- LaZnAl2Si (I4mm), neutral Si(Zn), 25-atom cell: r²SCAN average displacement of first-nearest-neighbor atoms away from the defect site 0.041 Å, largest displacement magnitude among host-lattice atoms 0.050 Å
- γ-TiCu (P4/nmm), Mn(Ti), 1 in 16: GGA-PBEsol average DOS within approximately ±0.4 eV of the Fermi level 0.642 states/eV per atom, spin polarization near the Fermi level 5.19 %, net spin magnetization integrated over the cell 1.879 Bohr magnetons, maximum atom-resolved spin moment 2.459 Bohr magnetons
- LaScAl2 (P4/mmm), (110) surface, 5.0 Å film: r²SCAN E_vac − E_F 2.89 eV
- Pt6Cu5Al (Cmmm), (010) surface, 5.9 Å film: DFT-LDA (remark: doubtful: it includes the strain energy of another functional's geometry) surface formation energy 2.51 J m-2
- In3GaAl2As6 (Cm): GW (G0W0 from r2SCAN) calculated band gap E_g 1.31 eV
- Rb2Na2Mg3CdBi4 (Fmm2): r²SCAN V/N 34.0 A^3/atom
- ordered Sn0.5Si0.5O2 (Cmmm): evGW0@r2SCAN calculated largest eigenvalue gap in the neighborhood of the Fermi level 4.837 eV, calculated energy of the lowest unoccupied state relative to the highest occupied state 4.837 eV
- Sc2S3 (P-3m1), 2D slab, 3 layers: DFT-LDA orientationally averaged effective hole mass (harmonic average) 1.016 m0
- Ti3Au5 (P4/mmm), (110) surface, 4.8 Å film: PBEsol+DMFT largest long-lived d-shell local moment in the paramagnetic state 0.882 Bohr magnetons, largest instantaneous d-shell magnetic moment 1.816 Bohr magnetons, mass enhancement m*/m 1.816
- NbRhSb (F-43m): GGA-PBEsol V/N 19.3 A^3/atom
- TiClI2 (Ama2), Hf(Ti), 1 in 8: r2SCAN+rVV10 (remark: doubtful: the cells may differ in a second way, such as a distortion that only some of them made, so their differences needn't come from the stated change) substitution energy -1.03 eV
- HfZrSi4C6 (Cm): HSE V/N 12.0 A^3/atom